Computed values

CaCd2P2 (P-3m1) by HSE → assured p-type complexity factor at the HSE06 level 1.3, assured DOS mass m$_d$* for holes from HSE06 0.69 mₑ, HSE06 Fermi surface complexity factor for electrons 0.9, minimum eigenvalue of the electron effective mass tensor at the HSE06 level 0.14 mₑ, HSE06 conduction-band effective mass in the heavy-mass direction 0.19 mₑ, minimum vertical separation between the two lowest conduction bands near the CBM (HSE06) 0.19 eV